Simulation summary

According to r²SCAN, the hydrogen-magnesium pair (H_i–Mg_In) in indium phosphide (charge 0, C3v symmetry, local vibrational mode: the 5th highest of 8, mostly of atoms other than the defect's H and Mg, in a phonon gap) (remark: its lab check passed, but had no case like this; the cell may be too small) has a harmonic frequency of 283 cm⁻¹.

According to HSE06 on r2SCAN+rVV10 geometries, I-substituted 2H-MoSe2 (P63/mmc, 6.25% of the Se sublattice, 2.0×10²¹ dopants/cm³) (bulk layered crystal, periodic array of neutral dopants, at the undoped r2SCAN+rVV10 lattice, no spin-orbit coupling) (remark: not checked against measurements; its carriers are neither clearly free nor bound) has a calculated average position of the spin-majority impurity-derived gap band with respect to the valence band top of 1.11 eV, a calculated onset of the in-gap majority-spin impurity band (VBM set to zero) of 0.60 eV, a calculated upper edge of the majority-spin impurity band in the gap, measured from the valence band maximum of 1.78 eV, an electron occupancy of the in-gap impurity band in the majority-spin channel of 84 %, an I-projected weight of the in-gap impurity band (majority spin) of 9 % and an in-gap IB weight on the NN atoms of I (majority spin, ↑) of 72 %.

At the HSE06 level, a ruthenium atom occupying an aluminum lattice site in tetragonal GaAlSb2 (P-4m2) (an ordered alloy) shows a no-phonon line energy for electron trapping by the defect in charge state +1 of 0.67 eV.

According to ωB97M-V//ωB97X-D3(BJ), the gas-phase dissociation GaCl2(hmds)⁻ → GaCl(hmds)⁻ + Cl (hmds: bis(trimethylsilyl)amido) (remark: not checked against measurements) has a ΔE of dissociation at 0 K of 3.09 eV.